First-principles data

crystal & space group & functional & remark & mixing enthalpy with respect to P63mc BiSeCl and P63mc ScSeCl [meV/atom] \\
\hline
BiScSe2Cl2 & #8 & mBEEF & doubtful: it includes the strain energy of another functional's geometry & -38.55 \\
ScBi3Se4Cl4 & Cm & mBEEF & doubtful: it includes the strain energy of another functional's geometry & -15.13 \\